{"compound": "In2MoO6", "space_group": "#136", "system": "Nb incorporated on the Mo sublattice", "method": "hybrid DFT (HSE06)", "ε(0/+) − E_v [eV]": 0.72, "E_c − ε(0/+) [eV]": 1.60, "ε(-/0) − E_v [eV]": 0.73, "E_c − ε(-/0) [eV]": 1.58}
{"compound": "(110)-oriented Ag2CuGeS4 surface", "space_group": "#82", "system": "top layer half a layer of AgCu, then S", "method": "DFT (r2SCAN)", "shift of the outer Ag atoms toward the vacuum, relative to the slab midplane [Å]": -0.67, "shift of the outer Cu atoms toward the vacuum, relative to the slab midplane [Å]": -0.94}
{"compound": "SrMg2Ir", "space_group": "Cmcm", "system": "(100) surface, ending in SrMg2Ir over SrMg2Ir", "method": "DFT (r2SCAN)", "shift of the outer Mg atoms toward the vacuum, relative to the slab midplane [Å]": -0.04, "shift of the outer Sr atoms toward the vacuum, relative to the slab midplane [Å]": -0.02, "shift of the outer Ir atoms toward the vacuum, relative to the slab midplane [Å]": -0.19}
{"compound": "ZnIn2TeSe3", "space_group": "#1", "system": "N incorporated on the Se sublattice, Wyckoff site 1a, (x, y, z) = (0.39, 0.92, 0.26), atomic chemical potentials minimizing the defect formation energy", "method": "r2SCAN+rVV10 with HSE06 band edges", "remark": "further charges may be stable", "defect formation energy at the valence band maximum (q = 0) [eV]": 3.00, "defect formation energy at the valence band maximum (q = -1) [eV]": 3.61}
{"compound": "CuAuSe4", "space_group": "P21/m", "system": "(10-1) surface, ending in Se over 2 Se", "method": "DFT (r2SCAN)", "scalar surface stress ½ Tr f (positive if tensile) [N/m]": -0.1}
{"compound": "Mg2GeSiN4", "space_group": "#31", "system": "Ge-on-Mg antisite defect", "method": "r2SCAN with HSE06 band edges", "remark": "further charges may be stable", "ε(0/2+) − E_v [eV]": 3.04, "E_c − ε(0/2+) [eV]": 0.93}
{"compound": "(110)-oriented W3Mo surface", "space_group": "#123", "system": "top layer half a layer of WMo, then 2 W", "method": "DFT (r2SCAN)", "mean surface excess energy per unit area [J m-2]": 4.10, "mean surface stress (f_xx + f_yy)/2 (tension positive) [N/m]": 3.1}
{"compound": "(11-20)-oriented HgCd4Se5 surface", "space_group": "#160", "system": "top layer HgCd4Se5, then HgCd4Se5, from the bulk band edges", "method": "r2SCAN+rVV10", "ionization potential (IP) [eV]": 5.78}
{"compound": "zinc-blende SiGe", "space_group": "#216", "system": "silicon–germanium divacancy (V_{Si}–V_{Ge}), compositionally ordered alloy", "method": "hybrid DFT (HSE06)", "remark": "v_Ge–v_Si can rearrange into a lower defect; v_Ge(-1) can rearrange into a lower defect", "E_b (> 0 is attractive) for Fermi energy at mid-gap [eV]": 1.91}
{"compound": "CaTiO3", "space_group": "Cmcm", "system": "(010) surface, ending in O over Ti2O2, from the bulk band edges", "method": "DFT (r2SCAN)", "ionization potential (IP) [eV]": 6.73}
{"compound": "diamond-cubic Ge", "space_group": "Fd-3m", "system": "Ge vacancy", "method": "hybrid DFT (HSE06)", "ε(4-/3-) − E_v [eV]": 0.71, "E_c − ε(4-/3-) [eV]": 0.04}
{"compound": "TlNdS2", "space_group": "#166", "system": "Nd vacancy, defect formation energy minimized over growth conditions", "method": "r2SCAN+rVV10 with HSE06 band edges", "remark": "further charges may be stable", "defect formation energy at the valence band maximum (q = +1) [eV]": 2.68, "defect formation energy at the valence band maximum (q = -2) [eV]": 2.81, "defect formation energy at the valence band maximum (q = -3) [eV]": 2.89}
{"compound": "C18H18Br2N2", "space_group": "#14", "system": "O incorporated on the N sublattice, equilibrated with the crystal's decomposition phases", "method": "r2SCAN+rVV10 with HSE06 band edges", "midgap formation energy [eV]": 0.29}
{"compound": "GaPSeS3", "space_group": "#1", "system": "F incorporated on the Se sublattice", "method": "r2SCAN with HSE06 band edges", "zero-phonon line for electron capture in charge state 0 [eV]": 1.68, "Franck-Condon shift d_FC for capture of an electron by a center of charge 0 [eV]": 0.91, "average vibrational quantum for electron capture by a centre of charge 0 [meV]": 37, "Huang–Rhys factor S (lower bound, electron capture, q = 0)": 25.0, "classical NMP barrier (e⁻ capture, initial charge state 0) [eV]": 0.16, "luminescence peak if a centre of charge 0 captures an electron radiatively [eV]": 0.77}
{"compound": "Heusler Co2MnGe", "system": "neutral Mn vacancy, Mn-rich limit", "method": "DFT (r2SCAN)", "remark": "ends as Co on Mn's site beside a vacancy of Co", "energy of formation [eV]": 1.62}
{"compound": "HfGe", "space_group": "Fm-3m", "system": "(111) surface, ending in half a plane of Ge over Hf", "method": "DFT (r2SCAN)", "electron work function [eV]": 5.02}
{"compound": "YAG (Y3Al5O12)", "space_group": "#230", "system": "Ti incorporated on the Y sublattice", "method": "r2SCAN with HSE06 band edges", "unpaired-spin count for q = +1": 0.00, "unpaired-spin count for q = 0": 1, "unpaired-spin count for q = -1": 2}
{"compound": "YPd2Sb", "space_group": "Fm-3m", "system": "(100) surface, ending in 2 Pd over YSb", "method": "DFT (r2SCAN)", "electron work function [eV]": 4.19}
{"compound": "(001)-oriented BaCu2Si2O7 surface", "space_group": "#62", "system": "top layer 2 O, then BaO2 (out of BaSi2O2), O, 2 Si (out of BaSi2O2) and 2 Cu, from the bulk band edges", "method": "DFT (r2SCAN)", "EA [eV]": 5.04}
{"compound": "stannite-type CuZn2GaS4", "method": "DFT (r2SCAN)", "E_hull [meV atom⁻¹]": 3, "cohesive energy (E_coh) [eV atom⁻¹]": 3.53, "density [g cm⁻³]": 4.27}
{"compound": "Ba2TiS4", "space_group": "#62", "system": "P incorporated on the S sublattice, Wyck. 4c, x/a = 0.19, y/b = 0.25, z/c = 0.4", "method": "r2SCAN+rVV10 with HSE06 band edges", "zero-phonon line for electron capture in charge state 0 [eV]": 1.80, "Franck-Condon shift d_FC for capture of an electron by a center of charge 0 [eV]": 0.53, "average vibrational quantum for electron capture by a centre of charge 0 [meV]": 27, "Huang–Rhys factor S (lower bound, electron capture, q = 0)": 19.4, "classical NMP barrier (e⁻ capture, initial charge state 0) [eV]": 0.76, "luminescence peak if a centre of charge 0 captures an electron radiatively [eV]": 1.27}
{"compound": "half-Heusler TaCoSn", "method": "r2SCAN with HSE06 band edges", "p-type limit of E_F − E_V [eV]": 0.28, "n-type doping limit below the CBM [eV]": -0.34}
{"compound": "(01-1)-oriented Ag3Cu3P2S8 surface", "space_group": "#1", "system": "top layer AgS, then AgS and Cu, from the bulk band edges", "method": "DFT (r2SCAN)", "ionization potential (IP) [eV]": 5.08}
{"compound": "LiCuCO3", "space_group": "#14", "system": "N incorporated on the O sublattice, on the 4e position, fractional coordinates 0.14, -0.0, 0.32", "method": "r2SCAN with HSE06 band edges", "remark": "further charges may be stable", "unpaired-spin count for q = 0": 1, "unpaired-spin count for q = -1": 0.00}
{"compound": "weberite Ca2Sb2O7", "system": "H interstitial defect", "method": "DD-RSH-CAM", "remark": "further charges may be stable", "ε(0/+) − E_v [eV]": 5.41, "E_c − ε(0/+) [eV]": 0.02}
{"compound": "(111)-oriented SrCa5O6 surface", "space_group": "#12", "system": "top layer Ca2O2, then SrCaO2", "method": "DFT (r2SCAN)", "energy of occupied surface states above the valence band maximum [eV]": 0.15, "lowest empty surface level below the bottom of the conduction band [eV]": 0.79, "scalar surface stress ½ Tr f (positive if tensile) [N/m]": 0.7}
{"compound": "BaYAgSe3", "space_group": "#63", "system": "Ag vacancy", "method": "hybrid DFT (HSE06)", "ε(-/0) − E_v [eV]": 0.03, "E_c − ε(-/0) [eV]": 2.04}
{"compound": "SrO2", "space_group": "C2/c", "system": "Sr vacancy, in equilibrium with the phases into which the crystal would decompose", "method": "r2SCAN with HSE06 band edges", "remark": "further charges may be stable", "midgap formation energy [eV]": 0.03}
{"compound": "Ge8Te7Se", "space_group": "#160", "system": "(Ge_Te + Te_Ge) defect complex, charge: 0", "method": "r2SCAN+rVV10", "close anti-site pair energy [eV]": 1.25}
{"compound": "(21-30)-oriented ErCuSn surface", "space_group": "#194", "system": "top layer half a layer of Er, then CuSn", "method": "DFT (r2SCAN)", "electron work function [eV]": 3.59}
{"compound": "CdGa4P4S", "space_group": "#160", "system": "Co incorporated on the Ga sublattice, 3a (0, 0, 0.2)", "method": "r2SCAN with HSE06 band edges", "remark": "further charges may be stable", "PL FWHM (300 K, hole capture, initial charge -2) [eV]": 0.26}
{"compound": "(100)-oriented double perovskite Ba2CaIrO6 surface", "system": "top layer CaIrO4, then O, from the bulk band edges", "method": "hybrid DFT (HSE06)", "EA [eV]": 3.93}